crystal	symmetry	case	functional	remark	result
Si(100)-(2×1), with one Br on each dimer atom	-	one impact of a neutral 50 eV Ar atom, incident at 30° from the normal, on a line that passes 1.73 Å from Br 2.1 Å above the top and 1.54 Å from Si 1.2 Å below the top, slab at 0 K, at the moment of the greatest force on the projectile	r2SCAN meta-GGA	not checked against measurements; one trajectory, not a mean	relative potential energy (reference: substrate at rest, projectile far from the surface) 23.24 eV
HfO2 on SiO2/Si(110)	-	interstitial H (charge -1; 0.6 Å into the amorphous SiO2 from the SiO2/HfO2 interface nearest the channel's lower face; nearest its centre are H at 0.0 Å, Hf at 2.0 Å and O at 2.2 Å) in a stack	PBEsol on HSE06 geometries	atoms' shifts narrowly missed their lab check; one small model of the interface	defect-induced Hf 4f BE shift in the initial-state approximation (one atom, 2.0 Å from the defect center) -0.43 eV; defect-induced O 1s BE shift in the initial-state approximation (one atom, 2.2 Å from the defect center) -0.07 eV; defect-induced Hf 4f BE shift in the initial-state approximation (one atom, 2.3 Å from the defect center) -0.22 eV; defect-induced O 1s BE shift in the initial-state approximation (one atom, 2.3 Å from the defect center) -0.75 eV; defect-induced O 1s BE shift in the initial-state approximation (one atom, 2.7 Å from the defect center) -0.34 eV; defect-induced Si 2p BE shift in the initial-state approximation (one atom, 2.8 Å from the defect center) -0.43 eV
Fe₁/h-BN monolayer (single adatom)	-	not reacted with the substrate	r²SCAN+rVV10	this method missed its lab check	energy gain on adsorption of an isolated atom, E(slab) + E(free atom) − E(adatom/slab) 0.39 eV
C-type Y2O3	-	chlorine incorporated on the oxygen sublattice, spin state with total moment 0 μB for defect charge +1 and 1 μB for defect charge 0	DD-r²SCAN + one-dimensional multiphonon theory with HSE06 coupling	from an extrapolated curve; near or past the s-wave limit, so it only shows fast capture; such values missed their lab check badly, and real capture can be far faster	electron capture cross section by direct multiphonon emission at 300 K for the defect in charge state +1 8.7e-13 cm²
surface reaction SiHCl3* → SiHCl2* + Cl* over Si-terminated CoSi2(111) with a preadsorbed cyclopentadienyl density of 4.0 per nm²	-	A = 1.49 nm²	rev-vdW-DF2	this method missed its lab check on clean surfaces' barriers; the layer has a lower arrangement that the search missed; the barrier may be too low, as DFT didn't follow the whole path	activation energy (E_a) relative to the adsorbed reactant state 1.84 eV; E_TS relative to the gas-phase reactant 1.40 eV
hydroxylated β-Ga2O3(010) (5.8 terminal OH/nm², 5.8 bridging OH/nm²)	-	C atom (in C2H6GaO3; bonded to 3 H and O) of the adsorbed product of the step O-GaMe2* + O3 → O-GaMe(OOOMe)* (earlier: GaMe3 binds at O-H and loses Me as CH4), areal coverage of 0.73 per square nanometer	PBEsol ΔSCF on r²SCAN+rVV10 geometries	not checked against measurements; the product may have lower forms	C 1s core-electron binding energy shift (ΔCEBE) from C attached to 3 H and one Ga in gaseous Me3Ga 1.35 eV
gas-phase dissociative electron attachment e⁻ + PtCp2 → PtCp⁻ + Cp	-	-	B2GP-PLYP-D3(BJ)//ωB97X-D3(BJ)	not checked against measurements	thermodynamic energy threshold E_thr at 0 K 2.09 eV
HfZrO4	P21	chromium at an interstitial site, chemically ordered alloy	HSE06 hybrid DFT	a lower state may be missing; this method missed its lab check on levels	zero-phonon line energy E_ZPL for capture of a hole by the defect with charge +2 3.54 eV; d_FC (hole capture, initial charge state +2) 1.04 eV; average phonon energy for hole capture in charge state +2 65 meV; lower bound on the Huang–Rhys factor S for hole capture in charge state +2 15.8; classical NMP hole-capture barrier (initial charge state +2) 1.52 eV; emission peak energy for radiative hole capture in charge state +2 2.51 eV
zircon-type HfSiO4	-	silicon-boron pair (Si_{Hf}–B_{Si}), energetically preferred configuration in each charge state	r2SCAN meta-GGA	the supercell may bias an open shell's anisotropy; not checked against measurements	sensitivity of the defect formation energy to biaxial tensile strain in the (001) plane, charge state -2, electron chemical potential at the VBM 68 meV/%; strain derivative of the defect formation energy for uniaxial stress along [100] (tensile strain positive), charge state -2, E_F at the VBM, minimum over defect orientations -12 meV/%; max ∂E_form/∂ε for [100] uniaxial stress, tension positive, maximum taken over orientations, charge state q = -2, ε_F = VBM 77 meV/%
Cu2O	Pn-3m	Na on Cu's site next to Zn on Cu's site, charge -1, atom: Na with 4 O at 2.16 to 2.48 Å, part of the defect	r2SCAN meta-GGA	-	ground-state Bader charge of Na 0.85 e
diffusion of subsurface N toward the Si/Ti-terminated Ti5Si3(0001) surface	-	N coverage 10.4 atoms/nm² (5 per cell), most weakly bound atom moving from its most stable subsurface site (depth ≤ 2.15 Å) to its most stable surface site, the rest staying adsorbed	r²SCAN+rVV10 + harmonic transition-state theory on rescaled rev-vdW-DF2 geometries and vibrations	not checked against measurements; the slab may have a lower magnetic state; metastable, as a structure with one of the layer's atoms under the surface lies lower; the highest saddle may be that of a move along the surface; rough, as the saddle is mainly a motion of other atoms	log10 k (k in s⁻¹) at 200 °C -23.2; log10 k (k in s⁻¹) at 300 °C -16.9; log10 k (k in s⁻¹) at 400 °C -12.4
fluorinated (-111) facet of m-HfO2 (θ_F = 18.3 nm⁻²)	-	Co atom (bonded to 7 C) of intact adsorbed CoCp(CO)2, areal coverage of 0.76 per square nanometer	PBEsol ΔSCF on r²SCAN+rVV10 geometries	not checked against measurements; the surface is metastable, as it has a lower form; a bond of the surface opens; less sure for a transition metal in a compound	Co 2p3/2 XPS binding-energy shift relative to the Co with 7 C neighbours in gas-phase CoCp(CO)2 0.36 eV
gas-phase reaction IrBr4 → IrBr3 + Br	-	-	a collision-limit estimate on CCSD(T)//PBE0-D3(BJ)	not checked against measurements; a ground state's spin is unsure; the program warned about an electronic state	upper-bound log10 k(p→∞) at 200 °C, with k in s⁻¹ -2.6; upper-bound log10 k(p→∞) at 300 °C, with k in s⁻¹ 0.7; upper-bound log10 k(p→∞) at 400 °C, with k in s⁻¹ 3.1
polar o-phase (Pca21) ZrO2 (001) film with 6 layers of metal ions and vacuum on both sides	-	polar axis along c, 1×2 supercell, positive face with 2 added OH⁻ and negative face with 2 added H⁺, 1 substitutional La on Zr and 1 interstitial H per 53 Å² cell, dopants in the outermost cation plane on the positive side	r²SCAN+rVV10	this method missed its lab check; includes a rearrangement of a face with the dopants in the middle	E_seg(La) relative to mid-slab sites (negative if the segregated site is preferred) -1.628 eV per La
GaAs	-	platinum incorporated on the gallium sublattice, charge -2, spin 1/2, about Cs symmetry, nucleus: As with 3 Ga at 2.40 to 2.43 Å and 1 Pt at 2.41 Å, 2.41 Å from the atom with the most spin, mean of 2 alike	HSE06 hybrid DFT	-	⁷⁵As nuclear quadrupole coupling constant -67.5 MHz; η_Q 0.20; spin density integrated over the atom's Voronoi cell 0.042 electrons; s-projected spin magnetization within the atom's PAW sphere 0.002 electrons; local p-channel spin population (PAW-sphere projection) 0.014 electrons; d-projected spin magnetization within the atom's PAW sphere 0.002 electrons
MoP	P-6m2	Mg dissolved, element-rich limits at μ_i = μ_i(pure element) or where a vacancy formation energy reaches zero, other compounds neglected	RPBE on r²SCAN geometries	the same calculation in r2SCAN missed its lab check; this route is in doubt	Q (V_Mo mechanism, equilibrium, Mo-rich, from the most stable site) 5.64 eV; equilibrium activation energy Q for diffusion via Mo vacancies in the P-rich limit, measured from its lowest-energy site 4.39 eV
bare Mo(110)	-	O atom (in C11H10Co2O5; bonded to C, and to Mo of the surface; one of 2 alike) of the adsorbed product of the step CCTBA → CO* + C11H10Co2O5* (CCTBA dissociates at its Co-C bond), coverage 0.89 per nm²	r²SCAN ΔSCF on r²SCAN+rVV10 geometries	not checked against measurements; the product may have lower forms	ΔE_B(O 1s) + Φ(adsorbate-free surface), relative to gaseous Co2(CO)6(HC≡CtBu), O bonded to C -4.00 eV; initial-state part of the O 1s shift (relative to O bonded to C in gaseous CCTBA, after adding the adsorbate-free surface's work function) -0.91 eV; final-state (screening) part of the O 1s shift (relative to O bonded to C in gaseous CCTBA, after adding the adsorbate-free surface's work function) -3.09 eV
non-crystalline In2O3	-	In atom (with a share of the trapped electrons; neighbours O at 2.16, 2.17, 2.18 and 2.26 Å; nearest metal In at 2.92 Å; 2.58 Å from the defect) at interstitial H (charge -1; as a hydroxyl; nearest metals In at 2.6 Å, In at 2.7 Å, In at 2.7 Å, In at 2.7 Å and In at 2.9 Å)	r2SCAN meta-GGA	such values missed their lab check, which had only other elements; a learned potential made the glass; it may ionize in a larger cell; metals trap two of the electrons, and in HSE06 such forms are almost never as stable as charge +1; the sign means little, as η is near 1	QCC C_Q for In-115 -171 MHz; asymmetry parameter η of the electric field gradient tensor 0.92
amorphous indium gallium zinc oxide with an atomic ratio of In:Ga:Zn = 10:1:1	-	In atom (bonded to 5 O; 3.57 Å from the defect) at interstitial H (charge -1; as a hydroxyl; nearest metals In at 2.6 Å, In at 2.6 Å, In at 2.7 Å, In at 2.8 Å and In at 3.1 Å)	r2SCAN meta-GGA	not checked against measurements; a learned potential made the glass; it may ionize in a larger cell; metals trap two of the electrons, and in HSE06 such forms are almost never as stable as charge +1; without the cell's charged background, about 0.2 eV higher per unit of positive charge; with the core hole its sign may differ	ΔE_B(In 1s, initial state) with respect to the pristine-film In average 0.47 eV; defect-induced initial-state shift in the In 1s binding energy of the same atom -0.18 eV
NiCl2(10-14) with one added NiCl2 unit	-	reaction Ni* + 2 Cl* + 2 HNMe2(g) → Ni(NMe2)2(g) + 2 HCl(g) at the added Ni atom (originally bonded to 4 Cl), 1.44 nm² cell	r²SCAN+rVV10	this method missed its lab check on which materials etch; its electronic state is in doubt	net reaction energy per atom removed 3.18 eV
bare GaN(10-10)	-	etch step *NH2 + *NH → *N + NH3(g) (NH3 forming from NH2 and a neighbouring NH; once the site has reacted with 3 HBr), 0.99 nm² cell	rev-vdW-DF2//r²SCAN+rVV10	not checked against measurements; other bonds change too; the initial surface may have a lower form	reaction energy (to the separated products, at the best site found) 3.14 eV
W(110), with half a layer of O in threefold hollows (2×1)	-	F atom (bonded to 3 W of the surface) of reacted MoF6 (split into F5Mo (on O and W) and F (on W)), coverage 0.88 per nm²	r²SCAN ΔSCF on r²SCAN+rVV10 geometries	its lab check passed, but had no case like this; other products may be lower	F 1s binding energy (referenced to the Fermi level, calibrated to one measured line) 684.75 eV
gas-phase dissociative electron attachment e⁻ + TiPh(OMe)3 → Ti(OMe)3⁻ + Ph	-	-	PBE0-D3(BJ)//ωB97X-D3(BJ)	not checked against measurements	thermodynamic energy threshold E_thr at 0 K 2.86 eV
amorphous Ga-Zn oxide (Ga:Zn = 1:1)	-	Zn atom (bonded to 4 O; 2.89 Å from the defect) at interstitial H (charge -1; as a hydroxyl; nearest metals Ga at 2.3 Å, Zn at 2.4 Å, Zn at 2.6 Å, Zn at 2.7 Å and Zn at 2.9 Å)	HSE06 on r²SCAN geometries	such values missed their lab check; a learned potential made the glass; metals trap two of the electrons	⁶⁷Zn quadrupolar coupling constant C_Q 27.4 MHz
O3 adsorbed on fluorinated α-Al2O3(0001), with 5.1 terminal F and 5.1 bridging F per nm²	-	coverage 0.73 per nm², intact	r²SCAN+rVV10	-	shortest O_ads–Al_surf bond distance 2.05 Å; largest adsorption-induced change in O-O bond length 0.047 Å
a-SiO2-coated a-InGaZnO4 (model structure 2)	-	Ga atom (bonded to 5 O at 1.79 to 2.16 Å; 2.7 Å from the defect's centre; 4.7 Å into the amorphous InGaZnO4 from the interface) at an O vacancy with added N (charge +5; 2.8 Å into the amorphous InGaZnO4 from the interface) in a stack	HSE06 ΔSCF	atoms' shifts narrowly missed their lab check; one small model of the interface; includes a wider rearrangement of the stack; an unsure alignment; atoms move off their sites; the defect has rebonded away from its first site	Ga 2p chemical shift relative to the same atom in the absence of the defect 1.14 eV
layered h-AlN (constrained flat) doped with 8.33 cat.% Ti and with C on 8.33% of the anion sites	-	stress-free, Al44Ti4C4N44 SQS supercell, one configuration	r²SCAN+rVV10	-	effective coordination number of aluminum 4.7; average bond length of Al 1.956 Å; effective coordination number of titanium 4.8; average bond length of Ti 2.005 Å; effective coordination number of nitrogen 4.7; average bond length of N 1.957 Å
amorphous indium-gallium oxide (1:2 In:Ga)	-	Ga atom (bonded to 4 O; to 5 O without the defect; 2.53 Å from the defect) at an O vacancy holding two H (charge +2; as one H on metal and a hydroxyl; the missing O was bonded to 1 In and 2 Ga; nearest metals Ga at 1.9 Å, In at 2.2 Å, Ga at 2.5 Å, Ga at 2.8 Å and Ga at 3.6 Å)	r2SCAN meta-GGA	not checked against measurements; a learned potential made the glass; without the cell's charged background, about 0.2 eV higher per unit of positive charge; with the core hole its sign may differ	ΔE_B(Ga 1s, initial state) with respect to the pristine-film Ga average 0.37 eV; defect-induced initial-state shift in the Ga 1s binding energy of the same atom 0.51 eV
gas-phase protonolysis TS for SiHI2CH3 + HI → SiHI3 + CH4	-	singlet-state reaction	ωB97X-D3(BJ)	-	modulus of the imaginary frequency ω‡ 384 1/cm; Si–H distance for the extra bond between the two reactants 1.78 Å; Mayer bond order of the extra silicon–hydrogen bond connecting the two reactant fragments 0.21; total Hirshfeld charge of the reactant 1 fragment 0.26 e
amorphous indium gallium zinc oxide with an atomic ratio of In:Ga:Zn = 4:2:3	-	O atom (bonded to 1 In, 1 Ga and 1 Zn; 2.35 Å from the defect) at interstitial H (charge -1; as a hydroxyl; nearest metals Zn at 2.4 Å, In at 2.7 Å, In at 2.8 Å, In at 2.8 Å and Ga at 3.4 Å)	LAK on r²SCAN geometries	such values missed their lab check; a learned potential made the glass; it may ionize in a larger cell; metals trap two of the electrons, and in HSE06 such forms are almost never as stable as charge +1; includes a lasting rearrangement of the glass	¹⁷O C_Q 4.09 MHz
InP	F-43m	nickel on the indium sublattice at the P-core 30° Shockley partial dislocation, Burgers vector 1/6⟨112⟩, line along ⟨110⟩, glide plane (111), core structure: glide set, with its core atoms paired along the line, one defect per 16.7 Å of line	HSE06 on r²SCAN geometries	the same calculation in r2SCAN missed its lab check in Si; includes the potential of a charged line, which depends on the cell	binding energy to the dislocation (positive = attractive) at a Fermi level 0.55 eV above the VBM 0.47 eV; binding energy to the dislocation (positive = attractive) at a Fermi level 1.29 eV above the VBM 0.47 eV
glassy Hf2Si2O5N2	-	reaction Hf-O + HBr → Hf-Br + H-O of one molecule with one Hf-O bond, search over bonds of this kind, lowest result	r²SCAN+rVV10	barely checked against measurements; a learned potential made the glass; probably about 0.2 eV too low, to judge by coupled cluster on molecules; the search is unsure in glasses with a metal; the molecule may have easier ways to react; the attacked bond doesn't fully break	reaction barrier measured from the free molecule and the empty glass 0.55 eV